Computed values

Crystal & Space group & Method & Remark & Calculated Eg [eV] \\
\hline
RbYbP4O12 & P2_1/c & HSE06 hybrid DFT & - & 5.02 \\
BaZn(CO3)F2 & P6_3/m & GW (G0W0 from r²SCAN) & - & 8.47 \\
C6H5AgN2S & P2_12_12_1 & HSE06 hybrid DFT & - & 3.47 \\
Ac2AlN3 & Cmce & r2SCAN meta-GGA & - & 1.63 \\
BaCa4Te5 & C2/m & r²SCAN+rVV10 & - & 1.83 \\
Pd13Ag3 & Amm2 & r2SCAN meta-GGA & - & 0.00 \\
C15H13BrCl2N2O3 & P-1 & HSE06 hybrid DFT & - & 3.74 \\
Ca2VO3 & P-3m1 & GW (G0W0 from r²SCAN) & - & 3.01 \\
BaGaBi2 & C2/c & r²SCAN+rVV10 & - & 0.00 \\
Ti4CoNiP2 & Pm & r2SCAN meta-GGA & - & 0.00 \\
NaNiHP2O7 & P-1 & HSE06 hybrid DFT & - & 5.92 \\
LaCuSi & P6_3/mmc & HSE06 hybrid DFT & - & 0.00 \\
TbAsSe & Pnma & HSE06 hybrid DFT & 4f levels left out & 0.00 \\
Cs2AgZnF6 & I4/mmm & HSE06 hybrid DFT & - & 1.35 \\
Li3PaGe2Se6 & C2/m & HSE06 hybrid DFT & - & 1.74 \\
Mg3Pd3Ga8 & Immm & r2SCAN meta-GGA & - & 0.00 \\